r2SCAN+rVV10 gives amorphous In65Ge22Hf13 oxide (remark: a learned potential made the glass) a harmonic heat capacity (100 K) of 0.165 J/(g K), a harmonic heat capacity (150 K) of 0.237 J/(g K), a harmonic heat capacity (200 K) of 0.293 J/(g K), a harmonic heat capacity (250 K) of 0.334 J/(g K), a harmonic heat capacity (300 K) of 0.364 J/(g K) and a harmonic heat capacity (400 K) of 0.403 J/(g K).

r2SCAN+rVV10 gives non-crystalline (SnO$_2$)$_{0.419}$(In$_2$O$_3$)$_{0.203}$(Ga$_2$O$_3$)$_{0.149}$(WO$_3$)$_{0.23}$ (remark: a learned potential made the glass) a harmonic heat capacity (500 K) of 0.434 J/(g K) and a harmonic heat capacity (600 K) of 0.449 J/(g K).

r2SCAN+rVV10 gives non-crystalline Si$_{0.79}$B$_{0.13}$Mg$_{0.08}$O$_{0.587}$N$_{0.845}$ (remark: a learned potential made the glass) a harmonic heat capacity (100 K) of 0.203 J/(g K), a harmonic heat capacity (150 K) of 0.359 J/(g K), a harmonic heat capacity (200 K) of 0.501 J/(g K), a harmonic heat capacity (250 K) of 0.625 J/(g K), a harmonic heat capacity (300 K) of 0.730 J/(g K) and a harmonic heat capacity (400 K) of 0.889 J/(g K).

r2SCAN+rVV10 gives non-crystalline (SiO$_2$)$_{0.75}$(La$_2$O$_3$)$_{0.131}$(B$_2$O$_3$)$_{0.119}$ (remark: a learned potential made the glass) a harmonic heat capacity (100 K) of 0.231 J/(g K), a harmonic heat capacity (150 K) of 0.339 J/(g K), a harmonic heat capacity (200 K) of 0.428 J/(g K), a harmonic heat capacity (250 K) of 0.502 J/(g K), a harmonic heat capacity (300 K) of 0.563 J/(g K) and a harmonic heat capacity (400 K) of 0.658 J/(g K).

r2SCAN+rVV10 gives non-crystalline As$_{20}$Sb$_{40}$Te$_{40}$ (at.%) (remark: a learned potential made the glass) a harmonic heat capacity (500 K) of 0.215 J/(g K) and a harmonic heat capacity (600 K) of 0.216 J/(g K).

r2SCAN+rVV10 gives non-crystalline As$_5$Te$_{80}$Se$_{15}$ (remark: a learned potential made the glass) a harmonic heat capacity (100 K) of 0.178 J/(g K), a harmonic heat capacity (150 K) of 0.195 J/(g K), a harmonic heat capacity (200 K) of 0.202 J/(g K), a harmonic heat capacity (250 K) of 0.205 J/(g K), a harmonic heat capacity (300 K) of 0.207 J/(g K) and a harmonic heat capacity (400 K) of 0.209 J/(g K).

r2SCAN+rVV10 gives non-crystalline Ge$_{21}$Si$_6$Sb$_{28}$Te$_{45}$ (remark: a learned potential made the glass) a harmonic heat capacity (500 K) of 0.227 J/(g K) and a harmonic heat capacity (600 K) of 0.228 J/(g K).

r2SCAN+rVV10 predicts that non-crystalline Al$_{0.76}$Hf$_{0.17}$Si$_{0.07}$O$_{1.433}$N$_{0.125}$ (remark: a learned potential made the glass) has a harmonic heat capacity (100 K) of 0.166 J/(g K), a harmonic heat capacity (150 K) of 0.284 J/(g K), a harmonic heat capacity (200 K) of 0.389 J/(g K), a harmonic heat capacity (250 K) of 0.475 J/(g K), a harmonic heat capacity (300 K) of 0.543 J/(g K) and a harmonic heat capacity (400 K) of 0.636 J/(g K).

r2SCAN+rVV10 gives non-crystalline Ge$_7$Te$_{38}$Se$_{55}$ (remark: a learned potential made the glass) a harmonic heat capacity (100 K) of 0.198 J/(g K), a harmonic heat capacity (150 K) of 0.225 J/(g K), a harmonic heat capacity (200 K) of 0.238 J/(g K), a harmonic heat capacity (250 K) of 0.244 J/(g K), a harmonic heat capacity (300 K) of 0.248 J/(g K) and a harmonic heat capacity (400 K) of 0.252 J/(g K).

DFT (r2SCAN) gives amorphous Ni78B22 (remark: a learned potential made the glass) a harmonic heat capacity (100 K) of 0.224 J/(g K), a harmonic heat capacity (150 K) of 0.320 J/(g K), a harmonic heat capacity (200 K) of 0.380 J/(g K), a harmonic heat capacity (250 K) of 0.417 J/(g K), a harmonic heat capacity (300 K) of 0.442 J/(g K) and a harmonic heat capacity (400 K) of 0.472 J/(g K).

r2SCAN+rVV10 predicts that amorphous Al51Si20Y15La14 oxide (remark: a learned potential made the glass) has a harmonic heat capacity (500 K) of 0.705 J/(g K) and a harmonic heat capacity (600 K) of 0.739 J/(g K).

r2SCAN+rVV10 predicts that amorphous Ge31Te56Se13 (remark: a learned potential made the glass) has a harmonic heat capacity (100 K) of 0.185 J/(g K), a harmonic heat capacity (150 K) of 0.210 J/(g K), a harmonic heat capacity (200 K) of 0.222 J/(g K), a harmonic heat capacity (250 K) of 0.228 J/(g K), a harmonic heat capacity (300 K) of 0.231 J/(g K) and a harmonic heat capacity (400 K) of 0.234 J/(g K).

r2SCAN+rVV10 predicts that amorphous Al73Mg27 oxide (remark: a learned potential made the glass) has a harmonic heat capacity (100 K) of 0.244 J/(g K), a harmonic heat capacity (150 K) of 0.425 J/(g K), a harmonic heat capacity (200 K) of 0.583 J/(g K), a harmonic heat capacity (250 K) of 0.711 J/(g K), a harmonic heat capacity (300 K) of 0.811 J/(g K) and a harmonic heat capacity (400 K) of 0.949 J/(g K).

r2SCAN+rVV10 predicts that non-crystalline Si$_{22}$C$_{46}$N$_{14}$H$_{18}$ (at.%, 2.382 g/cm3) (remark: a learned potential made the glass) has a harmonic heat capacity (100 K) of 0.178 J/(g K), a harmonic heat capacity (150 K) of 0.344 J/(g K), a harmonic heat capacity (200 K) of 0.510 J/(g K), a harmonic heat capacity (250 K) of 0.664 J/(g K), a harmonic heat capacity (300 K) of 0.802 J/(g K) and a harmonic heat capacity (400 K) of 1.03 J/(g K).

r2SCAN+rVV10 gives non-crystalline Ge$_{40}$Sb$_{23}$Te$_{37}$ (remark: a learned potential made the glass) a harmonic heat capacity (500 K) of 0.236 J/(g K) and a harmonic heat capacity (600 K) of 0.237 J/(g K).

r2SCAN+rVV10 predicts that non-crystalline Al$_{0.9}$Si$_{0.1}$O$_{0.997}$N$_{0.369}$ (remark: a learned potential made the glass) has a harmonic heat capacity (100 K) of 0.208 J/(g K), a harmonic heat capacity (150 K) of 0.379 J/(g K), a harmonic heat capacity (200 K) of 0.534 J/(g K), a harmonic heat capacity (250 K) of 0.664 J/(g K), a harmonic heat capacity (300 K) of 0.768 J/(g K) and a harmonic heat capacity (400 K) of 0.915 J/(g K).